Computed values

Crystal  System  Functional  Remark  ¹⁷O quadrupole coupling C_Q (eQV_zz/h) [MHz]  Asymmetry parameter η of the electric field gradient tensor
amorphous InGaZnO₄ cooled from the melt at 270 K/ps  O atom (bonded to 1 In, 1 Ga and 1 Zn; 3.64 Å from the defect) at interstitial H (charge +1; as a hydroxyl; nearest metals Ga at 2.4 Å, In at 2.6 Å, In at 2.8 Å, Zn at 2.9 Å and Ga at 3.1 Å)  DFT (r2SCAN)  such values missed their lab check; a learned potential made the glass  5.26  0.13